First-principles data

Within SG4, Lu2S2Te (space group Immm) is found to have an average high-frequency dielectric constant of 7.342 and a n_∞ (orientational average) of 2.710.
Within GGA-PBEsol, AlSiS₃ (space group P3̄1m, no. 162) is found to have an average high-frequency dielectric constant of 7.080 and a n_∞ (orientational average) of 2.661.
the magnesium zinc vanadium oxide Mg₂ZnV₂O₈ (space group C2/m, no. 12) was studied in r2SCAN+D3(BJ)-ATM, where its average high-frequency dielectric constant equals 3.811 and its n_∞ (orientational average) equals 1.952.
Zn₂Ge₂P₃Sb (space group C2, no. 5) was studied in GGA-PBEsol (remark: doubtful), where its average high-frequency dielectric constant equals 15.06 and its n_∞ (orientational average) equals 3.881.
Within GGA-PBEsol, Ca3Ag3AsP2 (space group P-6) (remark: doubtful) is found to have an average high-frequency dielectric constant of 20.03 and a n_∞ (orientational average) of 4.475.
Within GGA-PBEsol, NaZn2GaO4 (space group I-42m) is found to have an average high-frequency dielectric constant of 4.014 and a n_∞ (orientational average) of 2.004.
Within GGA-PBEsol, the potassium lithium oxide K₅Li₃O₄ (space group P4̄3m, no. 215) is found to have an average high-frequency dielectric constant of 3.285, a n_∞ (orientational average) of 1.813 and a double refraction (n_e − n_o) of 0.000.
Within GGA-PBEsol, RbLi₂AcBi₂ intermetallic (space group P3̄m1, no. 164) (remark: doubtful) is found to have an average high-frequency dielectric constant of 12.11 and a n_∞ (orientational average) of 3.480.
LaGaTeS (space group Pm, no. 6) was studied in EV93, where its average high-frequency dielectric constant equals 12.19 and its n_∞ (orientational average) equals 3.491.
the potassium sodium gold carbide KNa₂Au₃C₆ (space group C2/m, no. 12) was studied in GGA-PBEsol, where its average high-frequency dielectric constant equals 4.735 and its n_∞ (orientational average) equals 2.176.
YScAlInN₄ (space group Cm, no. 8) was studied in GGA-PBEsol, where its average high-frequency dielectric constant equals 8.888 and its n_∞ (orientational average) equals 2.981.
Within GGA-PBEsol, the yttrium aluminum indium nitride YAl₂InN₄ (space group C2/m, no. 12) is found to have an average high-frequency dielectric constant of 7.770 and a n_∞ (orientational average) of 2.788.
the cesium copper cadmium selenide CsCuCdSe₂ (space group Cmme, no. 67) was studied in GGA-PBEsol, where its average high-frequency dielectric constant equals 5.766 and its n_∞ (orientational average) equals 2.401.
PbZn₃SSe₃ (space group Pmm2, no. 25) was studied in GGA-PBEsol, where its average high-frequency dielectric constant equals 8.049 and its n_∞ (orientational average) equals 2.837.
Within GGA-PBEsol, Au₂AsPO₈ (space group P4̄, no. 81) is found to have an average high-frequency dielectric constant of 5.105 and a n_∞ (orientational average) of 2.260.
K2SBr3Cl3 (space group Fmm2) was studied in GGA-PBEsol, where its average high-frequency dielectric constant equals 4.569 and its n_∞ (orientational average) equals 2.138.
Within GGA-PBEsol, AgBC₄P₂N₂ (space group Cmm2, no. 35) is found to have an average high-frequency dielectric constant of 3.243 and a n_∞ (orientational average) of 1.801.
Within GGA-PBEsol, GaSi₂GeC₃N (space group Pm, no. 6) is found to have an average high-frequency dielectric constant of 7.036 and a n_∞ (orientational average) of 2.653.